DFT results

| compound | symmetry | system | theory | remark | result | measured |
|---|---|---|---|---|---|---|
| Mg$_{2}$SiO$_{4}$ | P$\bar{3}$m1 | +1.2% uniaxial strain along [1-100] | HSE12 | - | theoretical smallest direct gap 7.160 eV | unstrained Mg2SiO4 (forsterite, Pnma): band gap = 7.8 eV |
| AsSBr | P21/m | - | DFT-LDA | - | theoretical band gap 1.16 eV | AsSBr (phase not stated): band gap = 2.5 eV (temperature dependence of conductivity) |
| Li6NO5I | F-43m | - | GGA-PBEsol | - | formation energy -1.45 eV/atom | - |
| SrGeCl$_{6}$ | Fm$\bar{3}$m | - | r2SCAN meta-GGA | without LO-TO splitting | highest zone-center phonon frequency 342 cm-1 | - |
| ScTi$_{2}$Co$_{3}$ | P4/mmm | - | MS-PBEl | - | density of states within about 0.4 eV of the Fermi level 0.931 states/eV per atom | - |
| Zn$_{3}$SeTe$_{2}$ | I$\bar{4}$m2 | - | GLLB-SC | - | theoretical band gap 1.89 eV | - |
| Y$_{2}$S | P6$_{3}$mc | - | GGA-PBEsol | - | formation energy -1.41 eV/atom | - |
| NaLaTi$_{2}$O$_{6}$ | R3 | - | GGA-PBEsol | - | lattice constant a 5.450 Å; lattice constant c 13.32 Å; density 5.142 g/cm³; mean distance to the nearest neighbour 2.002 Å | - |
| Rb$_{2}$TeO$_{3}$ | P321 | +1.5% biaxial strain in the (0001) plane | HSE06 hybrid DFT | - | strain normal to the (0001) plane -0.872 % | - |
| Cs2AuI | R-3m | - | r2SCAN meta-GGA | - | formation energy -1.10 eV/atom | - |
| Na$_{4}$Hg$_{4}$TeSe$_{3}$ | Cm | - | r2SCAN meta-GGA | - | volume 29.9 Å³/atom | - |
| AgNi2Co3 | P4/mmm | - | HSE06 hybrid DFT | - | formation energy 0.00 eV/atom | - |
| Sn$_{2}$Si$_{3}$Ge$_{5}$ | R3m | +2.25% shear strain between [0001] and [1-100] | r2SCAN+rVV10 | doubtful: the gap is so narrow that the bands may be crossed or inverted | theoretical smallest direct gap 0.044 eV | - |
| Sc$_{4}$CS$_{3}$ | Cmmm | - | GGA-PBEsol | - | formation energy -1.75 eV/atom | - |
| TaAl$_{2}$ | P6/mmm | on the lattice of ZrAl2 | r2SCAN meta-GGA | - | density of states within about 0.2 eV of the Fermi level 0.993 states/eV per atom; mean Fermi velocity 3.667 10⁵ m/s | - |
| CaV$_{2}$O$_{6}$ | C2/m | - | HSE06+BSE | - | binding energy of the lowest direct exciton 2.151 eV; energy of the lowest bright exciton 3.286 eV | - |
| Mg2ScGe | P4/mmm | - | rVV10 | - | density of states within about 0.2 eV of the Fermi level 0.381 states/eV per atom; mean Fermi velocity 6.286 10⁵ m/s | - |
| rhombohedral BiAlO3 | R3c | - | SCAN | - | theoretical band gap 3.20 eV | - |
| Mg$_{2}$HgZn$_{3}$Te$_{6}$ | P3m1 | - | N12-SX | - | theoretical band gap 1.37 eV | - |
| SrMg2N2 | P-3m1 | -1% biaxial strain in the (0001) plane | AM05 | - | energy relative to the unstrained cell 2.109 meV/atom; mean in-plane stress, positive in tension -2.259 GPa | - |
| MoCu$_{4}$Al$_{3}$ | P4/mmm | - | HSE06 hybrid DFT | - | theoretical band gap 0.00 eV | - |
| TiVSi | P4/nmm | - | N12 | without LO-TO splitting | highest zone-center phonon frequency 403 cm-1 | - |
| PtPdCoNi | Imma | - | GGA-PBEsol | - | volume 12.8 Å³/atom | - |
| GeSi$_{2}$C$_{2}$Sn | I$\bar{4}$m2 | - | HSE06 hybrid DFT | - | lowest optical phonon at the zone centre (negative if imaginary) 126.4 cm⁻¹ | - |
| MoAs2 | C2/m | +4.5% uniaxial strain along [001], other dimensions held | GGA-PBEsol | - | lowest optical phonon at the zone centre (negative if imaginary) 124.0 cm⁻¹ | - |
| Zr$_{2}$Nb$_{2}$CO$_{3}$ | Cmmm | - | GGA-PBEsol | without LO-TO splitting | highest zone-center phonon frequency 669 cm-1 | - |
| Al$_{5}$InSbAs$_{5}$ | Cm | - | HSE06 hybrid DFT | doubtful | mean electron effective mass 0.21 m_e | - |
| C6N6O3 | P63/m | - | HSE06+D3(BJ) | - | bulk modulus 9 GPa | - |
| Ba$_{3}$CaTe$_{4}$ | Cmmm | - | mBEEF | - | hole mass (harmonic mean over directions) 0.459 m_e | - |
| Li$_{2}$SnO$_{3}$ | Cmmm | +2.4% uniaxial strain along [100] | r2SCAN meta-GGA | without LO-TO splitting | highest zone-center phonon frequency 638 cm-1 | - |
| PtCu$_{2}$Al | I$\bar{4}$m2 | - | r2SCAN meta-GGA | - | formation energy -0.51 eV/atom | - |
| MgZn$_{3}$S$_{2}$Te$_{2}$ | C2 | -0.8% uniaxial strain along [100] | r2SCAN meta-GGA | - | theoretical band gap 2.20 eV | - |